DFT results

gaseous cyclo[C(C(CH3)2)CHCHC(CH2)CHCH] (10 Pa in 100 Pa of N2) was studied in unimolecular rate theory on r2SCAN-D4//PBE0-D3(BJ) (remark: the same calculation in ωB97M-V missed its lab check on main-group rates; faster routes may be missing), where its log₁₀ k_uni,tot (s⁻¹), upper bound for one-step decomposition at T = 100 °C equals -20.4, its log₁₀ k_uni,tot (s⁻¹), upper bound for one-step decomposition at T = 200 °C equals -12.5, its log₁₀ k_uni,tot (s⁻¹), upper bound for one-step decomposition at T = 300 °C equals -7.3, its log₁₀ k_uni,tot (s⁻¹), upper bound for one-step decomposition at T = 400 °C equals -3.6 and its conservative (lower-bound) decomposition temperature, total one-step unimolecular rate of 0.01 s⁻¹ equals 455 °C.